DFT results

At the r2SCAN+rVV10//rev-vdW-DF2 level, splitting of surface-bound Rh(CH3C(O)CHC(CH2)O)(C2H4)2 into surface-bound Rh(C2H4)2 and CH3C(O)CHC(CH2)O on rhodium(111) (remark: the same calculation in rev-vdW-DF2 missed its lab check; the slab's lower magnetic state isn't used) shows an activation energy from the adsorbed reactant of 0.37 eV.